Simulation summary

| crystal | symmetry | system | method | LDA decomposition energy (compound minus competing-phase mixture) [meV per atom] |
|---|---|---|---|---|
| La2CBr2 | P-3m1 | compare: mixture | LDA against the same mixture | 209 |
| PbZrO3 | R3c | compare: mixture | LDA against the same mixture | 37 |
| Ta2NiSi2 | Immm | compare: mixture | LDA against the same mixture | -21 |
| CaSm4Ni2B6 | R-3m | compare: mixture | LDA against the same mixture | 19 |
| Y3Fe2Al3O12 | Ia-3d | compare: mixture | LDA against the same mixture | 67 |
| NbNTe | P4/nmm | compare: mixture | LDA against the same mixture | 245 |
| Na2SO3 | P-3 | compare: mixture | LDA against the same mixture | 48 |
| (S4)(PF6)2 | C2/m | compare: mixture | LDA against the same mixture | -27 |
| NaPbF3 | R3c | compare: mixture | LDA against the same mixture | 26 |